Computed values

- trigonal CuRh$_{2}$Mg$_{3}$ in P$\bar{3}$m1: r2SCAN+rVV10 shear modulus 62 GPa, Young's modulus 157 GPa
- TlGe3SbTe5 in R3m: r2SCAN+rVV10 shear modulus 25 GPa, Young's modulus 61 GPa